First-principles data

[r2SCAN with half a core hole] amorphous InGaZnO4 of low density (5.24 g/cm³), O atom (neighbours Ga at 1.83 Å (which has 4 O), Zn at 2.03 Å (4 O), In at 2.10 Å (5 O)), defect-free, quenched sample 1, 1 eV broadening, energy scale calibrated to ZnO's measured peak (remark: such values missed their lab check; a learned potential made the glass): oxygen K-edge XAS onset (0.25 Mb cross-section threshold) = 531.73 eV, O K-edge XAS centroid (528–548 eV) = 538.78 eV, O K-edge XANES peak energy (peak 1 of 4) = 533.9 eV, O K-edge absorption peak energy (2nd of 4 peaks) = 536.6 eV, energy of the 3rd of 4 peaks in the O K-edge XAS spectrum = 540.0 eV, X-ray absorption peak energy Ep (O K edge, 4th of 4 peaks) = 543.1 eV